Calculated properties

Task: estimate the RPBE ΔSCF on r²SCAN+rVV10 geometries result for a C atom (bonded to 3 H and N; one of 8 alike) of intact adsorbed Ti(NMe2)4 on bare Al(111) surface (coverage 0.91 per nm²) (remark: not checked against measurements; partly dissociated, with a bond stretched by over 18%).
Answer: core-level C 1s binding-energy shift (relative to C bonded to 3 H and N in gaseous Ti(NMe2)4, a mean over 8 such atoms, after adding the adsorbate-free surface's work function) -1.04 eV

Task: estimate the DLPNO-CCSD(T)/CBS//B3LYP-D4 plus ωB97M-V/SMD solvation result for F⁻ cleavage of Si-C in SiF3-C2H5(aq), a cluster model of a low-κ film as made or after plasma (3 further explicit waters, etchant at 1 mol/L, associative path) (remark: this method missed its lab check).
Answer: Gibbs energy of the reactant complex relative to the separated reactants (25 °C) 38.3 kJ/mol, Gibbs energy of the first transition state relative to the separated reactants (Si-F forms and Si-O forms, 25 °C) 96.3 kJ/mol, Gibbs energy of the intermediate relative to the separated reactants (adduct, 25 °C) 29.5 kJ/mol, Gibbs energy of the second transition state relative to the separated reactants (Si-C breaks and H transfer, 25 °C) 133.8 kJ/mol and Gibbs energy of the product complex relative to the separated reactants (25 °C) -110.5 kJ/mol

Task: estimate the r²SCAN result for a single oxygen vacancy near the interface between (100)-oriented orthorhombic Hf0.5Zr0.5O2 and the amorphous SiO2 beneath it (1.8 Å into the orthorhombic Hf0.5Zr0.5O2 from interface 2) (remark: one site in one model; shallow levels aren't counted).
Answer: stable charge with the Fermi level at the VBM of orthorhombic Hf0.5Zr0.5O2 2 e and stable charge with the Fermi level at the CBM of orthorhombic Hf0.5Zr0.5O2 -2 e

Task: estimate the GGA-PBEsol result for the band of the O-H stretch of OH bonded to two Zn (one mode per cell) at the reacting site after the step O-H* + O-SiH2(NHtBu)* → (O)2SiH2* + tBuNH2 (earlier: SiH2(NHtBu)2 binds at O-H and loses NHtBu as tBuNH2) on a-InGaZnO4 with 6.9 surface OH sites per nm² (1.2 nm² cell) (remark: not checked against measurements; one small patch, and a learned potential made the glass; the product may have lower forms).
Answer: infrared intensity (per cell, field normal to the surface) 20 km/mol

Task: estimate the binary-encounter-Bethe (BEB) theory on G0W0 levels//ωB97X-D3(BJ) result for gaseous MoCl5(NHMe2) (name: pentachloro(dimethylamine)molybdenum) (remark: not checked against measurements).
Answer: total electron-impact ionization cross section at 10 eV 0.0628 Å², total electron-impact ionization cross section at 12 eV 0.997 Å², total electron-impact ionization cross section at 15 eV 4.89 Å², total electron-impact ionization cross section at 20 eV 12.4 Å², total electron-impact ionization cross section at 30 eV 22.4 Å² and total electron-impact ionization cross section at 50 eV 30.1 Å²

Q: What does GGA-PBEsol give for the band of the umbrella of CH3 bonded to N (one mode per cell) at the reacting site after the step O-H* + (O)2Hf(NEtMe)2* → (O)3Hf(NEtMe)* + HNEtMe (earlier: Hf(NEtMe)4 binds at O-H and loses NEtMe as HNEtMe, then the grafted group loses NEtMe as HNEtMe to another O-H) on a-SiO2 with 4.1 surface OH sites per nm² (1.5 nm² cell) (remark: not checked against measurements; one small patch, and a learned potential made the glass; the product may have lower forms; rough, from few k-points)?
A: The infrared intensity (per cell, summed over both in-plane directions) is 0.5 km/mol.

Q: What does r²SCAN+rVV10//rev-vdW-DF2 give for the reaction Ni(iPr-amd)2* → Ni(CH3CH(CH3)NC(CH3)NC(CH3)CH3)(iPr-amd)* + H* on Al/Ni-terminated NiAl(110) precovered with 1.8 CH3CH(CH2)CH3 per nm² (1.64 nm² cell, iPr-amd: N,N'-diisopropylacetamidinate) (remark: the same calculation in rev-vdW-DF2 missed its lab check on clean surfaces' barriers; the clean surface was searched harder than the layer; it binds differently on the clean surface)?
A: The energy of the transition state less that on the clean surface, both relative to the gas is 0.58 eV.

Task: estimate the rev-vdW-DF2 result for the surface reaction HCHO_ads → HCO_ads + H_ads on Ru(0001) with 11.8 × 10¹⁴ cm⁻² of preadsorbed F (1.02 nm² cell) (remark: the barrier may be far too high, as the path may not begin at the reactant's lowest pose).
Answer: C-H distance in the transition state (breaking bond) 1.67 Å, magnitude of the transition state's imaginary frequency (rigid slab) 455 cm-1, net Bader charge on the adsorbate in the transition state 0.25 e and zero-point correction to the forward barrier -0.19 eV